| formula | space group | system | theory | remark | result | lab value |
|---|---|---|---|---|---|---|
| Rb2P2MnS6 | P21/c | (010) surface, 6.1 Å film | PBEsol | - | surface energy 0.1 J/m² | - |
| α-lithium oxide | - | Mo(Li), on 1 of 32 sublattice sites | PBEsol | doubtful | calculated widest gap near the Fermi level 2.339 eV | undoped Li2O (Fm-3m): band gap = 8.0 eV (single crystal) |
| SnGe4 | C2/m | v(Ge)^{0} (site 4 of 4), 30-atom simulation cell | r²SCAN | - | mean outward shift of the defect site's first shell of neighbours -0.289 Å; largest shift of a host atom 0.452 Å | - |
| RbLiTe | P4/nmm | - | r²SCAN | - | calculated widest gap near the Fermi level 2.861 eV; calculated gap between filled and empty levels 2.861 eV | - |
| Ti3ZnAl2(101) surface | P4/mmm | slab thickness = 10.8 Å | r²SCAN | - | work function 3.9 eV | - |
| BaTeSe2(001) surface | C2/c | slab thickness = 7.2 Å | r²SCAN | - | ionization potential 4.7 eV | - |
| WPt2 | Immm | In substituting for Pt, 10% In | r2SCAN+SOC | - | density of states within about 0.4 eV of the Fermi level 0.524 states/eV per atom | - |
| Sc4RhCu2Ga | R-3m | - | PBEsol | - | elastic constant C33 196.3 GPa; elastic constant C44 43.81 GPa; Poisson's ratio (Hill average) 0.308; longitudinal speed of sound in a polycrystal 5.356 km/s; transverse speed of sound in a polycrystal 2.823 km/s; elastic Debye temperature 366.3 K | - |